PBE+U predicts that TbGdOs2Sn4 (Immm) has a cell volume per atom of 23.7 Å3/atom.

DFT-PBEsol predicts that Ge5Si (P3m1) (at 1 GPa) (remark: without LO-TO splitting) has a highest-frequency Γ mode without LO–TO splitting of 398 cm-1.

PBE+D3(BJ) predicts that Ga4Te2SeS (P3m1) has an average electron effective mass of 0.14 m_0.

HSE06@PBE gives Rb2MgZnF6 (P4/mmm) (+0.75% biaxial strain in the (001) plane) a computed E_g of 7.11 eV.

PET-OMat-S (machine-learned potential) predicts that B2 CoAl (Pm-3m) has a cell volume per atom of 11.6 Å3/atom.

DFT-PBEsol predicts that Sc4HfZrO10 (Amm2) (-1% biaxial strain in the (001) plane) (remark: doubtful: the differences between the cells may be largely numerical noise or rounding) has an average electron effective mass of 2.32 m_0.

DFT (r2SCAN) gives Li2In2SeS3 (C2) an average Li-site bond length (4 nearest neighbors) of 2.470 Å.

revPBE+D3(BJ) predicts that Ga4P3As (Cm) (+3% uniaxial strain along [010], other dimensions held) has an orientationally averaged effective hole mass (harmonic average) of 0.189 m_0.